First-principles data

Sn2CuIrMg4 (No. 187) by HSE06 hybrid DFT → density of states within about 0.2 eV of the Fermi level 0.204 states/eV per atom
MgCu2-type Al2Ca by r2SCAN meta-GGA → density of states within about 0.2 eV of the Fermi level 0.434 states/eV per atom, Drude plasma energy (mean over directions) 6.006 eV, resistivity times mean free path, ρλ (mean over directions) 11.79 10⁻¹⁶ Ω m²
TiNiGa (P-62m), +1% biaxial strain in the (10-10) plane by r2SCAN meta-GGA → density of states within about 0.2 eV of the Fermi level 0.576 states/eV per atom, energy relative to the unstrained cell 2.301 meV/atom, mean in-plane stress, positive in tension 2.537 GPa
W5V3 (No. 123), on the lattice of Ta3W5 by r2SCAN meta-GGA → density of states within about 0.2 eV of the Fermi level 0.625 states/eV per atom
Ru2NbTa (No. 123) by DFT (PBEsol) → density of states within about 0.2 eV of the Fermi level 0.845 states/eV per atom, mean Fermi velocity 4.128 10⁵ m/s, shear modulus (Hill average) 88.25 GPa, Young's modulus (Hill average) 237.5 GPa, elastic constant C11 426.9 GPa, elastic constant C12 154.3 GPa
Hf4CB3 (P4/mmm) by DFT (PBEsol) → density of states within about 0.2 eV of the Fermi level 0.409 states/eV per atom, shear modulus (Hill average) 114.2 GPa, Young's modulus (Hill average) 286.2 GPa, elastic constant C11 334.1 GPa, elastic constant C12 171.2 GPa, elastic constant C13 70.30 GPa
Pd3B2 (R-3c) by HSE06 hybrid DFT → density of states within about 0.2 eV of the Fermi level 0.131 states/eV per atom
Ir2FeMo (No. 119) by WC → density of states within about 0.2 eV of the Fermi level 0.944 states/eV per atom, mean Fermi velocity 3.822 10⁵ m/s
InGa2BSb4 (Pm), +2% biaxial strain in the (001) plane by MS-B86bl (remark: doubtful: the average over energy may be far from the value at the Fermi level itself, and can even change the other way) → density of states within about 0.2 eV of the Fermi level 0.059 states/eV per atom
LaYGaSn (Amm2) by HSE06 hybrid DFT → density of states within about 0.2 eV of the Fermi level 0.652 states/eV per atom, mean Fermi velocity 3.402 10⁵ m/s, shear modulus (Hill average) 41.54 GPa, Young's modulus (Hill average) 102.3 GPa, Poisson's ratio (Hill average) 0.232, longitudinal speed of sound in a polycrystal 4.395 km/s
L12 TaRh3 (Pm-3m), -1.2% uniaxial strain along [001] by TM → density of states within about 0.2 eV of the Fermi level 0.503 states/eV per atom, mean Fermi velocity 5.361 10⁵ m/s, energy relative to the unstrained cell 2.251 meV/atom, uniaxial stress, positive in tension -4.030 GPa
Pd3Cd2 (I4/mmm) by HSE06 hybrid DFT → density of states within about 0.2 eV of the Fermi level 0.236 states/eV per atom
Ga2Li2ScCa (No. 164) by BEEF-vdW → density of states within about 0.2 eV of the Fermi level 0.629 states/eV per atom
Li2ZrY (No. 225), on the lattice of YZrZn2 by rev-vdW-DF2 → density of states within about 0.2 eV of the Fermi level 1.338 states/eV per atom
MgSnTe2 (R-3m) by BEEF-vdW → density of states within about 0.2 eV of the Fermi level 0.016 states/eV per atom
HfTi2InB (P4/mmm) by r2SCAN meta-GGA → density of states within about 0.2 eV of the Fermi level 0.624 states/eV per atom
titanium(IV) telluride (No. 160) by LDA (VWN) → density of states within about 0.2 eV of the Fermi level 0.711 states/eV per atom, mean Fermi velocity 2.283 10⁵ m/s
RuV3 (No. 71) by r2SCAN meta-GGA → density of states within about 0.2 eV of the Fermi level 0.614 states/eV per atom, mean Fermi velocity 4.429 10⁵ m/s, Drude plasma energy (mean over directions) 5.638 eV, resistivity times mean free path, ρλ (mean over directions) 8.634 10⁻¹⁶ Ω m²
Sn3Si7 (R3m), on the lattice of Ge3Si7 by MS-B86bl → density of states within about 0.2 eV of the Fermi level 0.082 states/eV per atom
SnZn2In3 (No. 123) by vdW-DF-cx → density of states within about 0.2 eV of the Fermi level 0.424 states/eV per atom
Zn4Cu3Au (No. 123) by LDA (VWN) → density of states within about 0.2 eV of the Fermi level 0.253 states/eV per atom
NbMoN (P31m) by DFT (PBEsol) → density of states within about 0.2 eV of the Fermi level 0.646 states/eV per atom, shear modulus (Hill average) 131.0 GPa, Young's modulus (Hill average) 342.3 GPa, elastic constant C11 457.3 GPa, elastic constant C12 182.7 GPa, elastic constant C13 239.6 GPa
BaRh2GaAs (I4mm), -1% biaxial strain in the (100) plane by LAK → density of states within about 0.2 eV of the Fermi level 0.258 states/eV per atom
Ti2NiAl3 (R-3m) by r2SCAN meta-GGA (remark: doubtful: a missing or small moment may come from starting with too little spin, or none) → density of states within about 0.2 eV of the Fermi level 0.925 states/eV per atom
MoZrGeS6 (No. 156) by rVV10 → density of states within about 0.2 eV of the Fermi level 0.238 states/eV per atom, shear modulus (Hill average) 27.18 GPa, Young's modulus (Hill average) 67.45 GPa, elastic constant C11 137.7 GPa, elastic constant C12 34.88 GPa, elastic constant C13 14.15 GPa
MnInCaF6 (No. 149) by DFT-LDA → density of states within about 0.2 eV of the Fermi level 0.431 states/eV per atom, spin polarisation near the Fermi level 100 %, largest spin moment on one atom 3.661 μB
V3S2 (No. 139) by rVV10 → density of states within about 0.2 eV of the Fermi level 0.691 states/eV per atom, shear modulus (Hill average) 47.12 GPa, Young's modulus (Hill average) 117.3 GPa, elastic constant C11 299.7 GPa, elastic constant C12 76.88 GPa, elastic constant C13 16.69 GPa
SnGaCa4 (No. 123) by HSE06 hybrid DFT → density of states within about 0.2 eV of the Fermi level 0.729 states/eV per atom
NbNiP2 (No. 194), on the lattice of NiMoP2 by vdW-DF2 → density of states within about 0.2 eV of the Fermi level 0.462 states/eV per atom
MnCo2Sb (No. 225), on the lattice of Co2MnGa by r2SCAN meta-GGA → density of states within about 0.2 eV of the Fermi level 0.161 states/eV per atom, mean Fermi velocity 9.482 10⁵ m/s, spin polarisation near the Fermi level 100 %, largest spin moment on one atom 3.497 μB
AuPt6As (No. 225) by SCAN → density of states within about 0.2 eV of the Fermi level 0.879 states/eV per atom
Al2InP3 (No. 71), on the lattice of GaAl2P3 by MS0 → density of states within about 0.2 eV of the Fermi level 0.341 states/eV per atom